First-principles data

| Crystal | Symmetry | System | Functional | Remark | Result |
|---|---|---|---|---|---|
| Na2CS3 | C2/c | Zn substituting for Na, 1 in 12 | vdW-DF2 | - | calculated largest gap near E_F 1.165 eV; calculated E_gap (HOMO-LUMO) 0.000 eV |
| SrMg5In2 | Immm | Al substituting for In, 1 in 6 | PET-OMat-S (machine-learned potential) | doubtful: it relaxed to a cell whose proportions differ from the given one's by over 8% | substitutional energy 0.42 eV |